First-principles data

α-cristobalite SiO2(101) with 4.9 single silanols per nm², band of the bend of CH bonded to two C and Ru (mixed with the C-C stretch of CH bonded to two C and Ru; the 2nd highest in wavenumber of 3 such; 3 modes per cell) at the reacting site before the step O-Ru(EtCp)* + N2H4 → O-Ru(NHNH2)* + EtCpH (earlier: Ru(EtCp)(dmpd) binds at O-H and loses dmpd as Hdmpd; dmpd = 2,4-dimethylpentadienyl), 1.6 nm² cell; GGA-PBEsol (remark: not checked against measurements; another conformer than in r2SCAN+rVV10; rough, from few k-points); infrared intensity per cell, sum of the two in-plane polarizations: 130 km/mol